Simulation summary

compound; case; method; Co-O distance (bond that the reaction breaks) [Å]; Co-O Mayer bond order (bond that the reaction breaks); Si-H distance (bond that the reaction breaks) [Å]; Si-H Mayer bond order (bond that the reaction breaks); Co-H distance (bond that the reaction forms) [Å]; Co-H Mayer bond order (bond that the reaction forms)
the product complex of the gas-phase ligand exchange Co(acac)2 + SiH(CH3)3 → CoH(acac) + Si(CH3)3(OC(CH3)(CHC(CH3)(O))); "quartet; acac: acetylacetonate"; ωB97X-D3(BJ); 2.08; 0.28; 4.55; 0.00; 1.60; 0.96